Computed values

We ran r²SCAN on the (100) facet of cubic GaSi$_{23}$ [Pm$\bar{3}$n, #223] (Ga (out of GaSi$_{6}$) termination above 2 Si and, on the other side, 6 Si (out of GaSi$_{6}$) termination above 2 Si) and found that its mean E$_{surf}$ is 1.19 J/m² and its half the trace of the mean surface stress tensor (tensile positive) is -0.8 N/m.